First-principles data

Compound & System & Functional & Energy relative to the unstrained structure [meV atom⁻¹] & Half-trace of the in-plane stress tensor (compression negative) [GPa] \\
\hline
CuAu-ordered InGaSb₂ & (001)-plane biaxial strain: -2% & LDA & 6.000 & -1.613 \\